{"compound": "Ba2PtAuAl4", "space_group": "Amm2", "system": "(010) surface, 8.5 Å film", "method": "r2SCAN meta-GGA", "electronic density of states near the Fermi level (within about 0.2 eV) [states/eV per atom]": 0.480}
{"compound": "(1 1 0)-oriented HfAg4Zn5 surface", "space_group": "#123", "system": "8.7 Å thick layer", "method": "r2SCAN meta-GGA", "remark": "doubtful", "electronic density of states near the Fermi level (within about 0.2 eV) [states/eV per atom]": 0.452}
{"compound": "TiPdAu2", "space_group": "Pmmn", "method": "WC", "electronic density of states near the Fermi level (within about 0.2 eV) [states/eV per atom]": 0.624}
{"compound": "Ti3MoIr", "space_group": "Cmcm", "system": "(001) surface, 4.4 Å film", "method": "r2SCAN meta-GGA", "electronic density of states near the Fermi level (within about 0.2 eV) [states/eV per atom]": 0.829}
{"compound": "Y2Fe2CSn2", "space_group": "C2/m", "method": "HSE06 hybrid DFT", "electronic density of states near the Fermi level (within about 0.2 eV) [states/eV per atom]": 0.376}
{"compound": "VNi6Ge6", "space_group": "P6/mmm", "system": "(10-11) surface, 11.3 Å film", "method": "r2SCAN+rVV10", "electronic density of states near the Fermi level (within about 0.2 eV) [states/eV per atom]": 0.596, "spin polarisation of the electronic states near the Fermi level [%]": -30.85, "maximum local spin moment [μB]": 2.338}
{"compound": "PdNi6", "space_group": "R-3m", "method": "r2SCAN meta-GGA", "electronic density of states near the Fermi level (within about 0.2 eV) [states/eV per atom]": 1.246, "spin polarisation of the electronic states near the Fermi level [%]": -75.46, "modulus of rigidity (Hill average) [GPa]": 94.80, "aggregate Young's modulus Y (VRH) [GPa]": 247.0, "c11 [GPa]": 358.1, "c12 [GPa]": 147.9}
{"compound": "CaRhBi", "space_group": "Pnma", "system": "(100) surface, 7.3 Å film", "method": "r2SCAN meta-GGA", "electronic density of states near the Fermi level (within about 0.2 eV) [states/eV per atom]": 0.469}
{"compound": "(11-20)-oriented NbCuSe2 surface", "space_group": "#186", "system": "5.3 Å thick layer", "method": "HSE06 hybrid DFT", "electronic density of states near the Fermi level (within about 0.2 eV) [states/eV per atom]": 0.332}
{"compound": "(11-20)-oriented MgRh3In2 surface", "space_group": "#164", "system": "8.9 Å thick layer", "method": "r2SCAN meta-GGA", "electronic density of states near the Fermi level (within about 0.2 eV) [states/eV per atom]": 0.497}
{"compound": "(1 1 0)-oriented IrPtSi surface", "space_group": "#216", "system": "6.0 Å thick layer", "method": "vdW-DF", "remark": "doubtful", "electronic density of states near the Fermi level (within about 0.2 eV) [states/eV per atom]": 0.675}
{"compound": "(1 1 0)-oriented CrMoAs2 surface", "space_group": "#26", "system": "14.5 Å thick layer", "method": "r2SCAN meta-GGA", "remark": "doubtful", "electronic density of states near the Fermi level (within about 0.2 eV) [states/eV per atom]": 0.555, "spin polarisation of the electronic states near the Fermi level [%]": 39.37, "maximum local spin moment [μB]": 2.699}
{"compound": "(1 0 0)-oriented LaCoBN surface", "space_group": "#129", "system": "9.2 Å thick layer", "method": "r2SCAN meta-GGA", "electronic density of states near the Fermi level (within about 0.2 eV) [states/eV per atom]": 0.280}
{"compound": "(1 0 0)-oriented Sc2HfGe2 surface", "space_group": "#127", "system": "3.6 Å thick layer", "method": "r2SCAN+SOC", "electronic density of states near the Fermi level (within about 0.2 eV) [states/eV per atom]": 1.254}
{"compound": "(1 0 0)-oriented La2Y2Ge2O surface", "space_group": "#139", "system": "9.1 Å thick layer", "method": "HSE06 hybrid DFT", "electronic density of states near the Fermi level (within about 0.2 eV) [states/eV per atom]": 0.692}
{"compound": "BaSr2Pd2", "space_group": "#36", "method": "DFT (PBEsol)", "electronic density of states near the Fermi level (within about 0.2 eV) [states/eV per atom]": 0.473}
{"compound": "(1 0 0)-oriented Ca2Au2Al surface", "space_group": "#15", "system": "4.9 Å thick layer", "method": "r2SCAN meta-GGA", "remark": "doubtful", "electronic density of states near the Fermi level (within about 0.2 eV) [states/eV per atom]": 0.619}
{"compound": "(0 1 0)-oriented V3C2 surface", "space_group": "#63", "system": "4.6 Å thick layer", "method": "DFT (PBEsol)", "electronic density of states near the Fermi level (within about 0.2 eV) [states/eV per atom]": 0.813}
{"compound": "(1 1 0)-oriented IrPdSi2 surface", "space_group": "#26", "system": "9.0 Å thick layer", "method": "HSEsol", "electronic density of states near the Fermi level (within about 0.2 eV) [states/eV per atom]": 0.299}
{"compound": "(0 1 0)-oriented Hf2TiCrC4 surface", "space_group": "#12", "system": "4.7 Å thick layer", "method": "DFT (PBEsol)", "electronic density of states near the Fermi level (within about 0.2 eV) [states/eV per atom]": 0.482, "maximum local spin moment [μB]": 0.000}
{"compound": "(11-20)-oriented Cu6InSn surface", "space_group": "#187", "system": "13.6 Å thick layer", "method": "HISS", "electronic density of states near the Fermi level (within about 0.2 eV) [states/eV per atom]": 0.262}
{"compound": "(1 1 0)-oriented Ir2Ni5Ga surface", "space_group": "#69", "system": "6.3 Å thick layer", "method": "HSE06 hybrid DFT", "electronic density of states near the Fermi level (within about 0.2 eV) [states/eV per atom]": 0.305, "spin polarisation of the electronic states near the Fermi level [%]": -7.61, "maximum local spin moment [μB]": 1.083}
{"compound": "(11-20)-oriented Ti2WMoC4 surface", "space_group": "#160", "system": "7.6 Å thick layer", "method": "r2SCAN+rVV10+SOC", "electronic density of states near the Fermi level (within about 0.2 eV) [states/eV per atom]": 0.387}
{"compound": "Cu2HfP2", "space_group": "#164", "method": "MS-PBEl", "electronic density of states near the Fermi level (within about 0.2 eV) [states/eV per atom]": 0.120}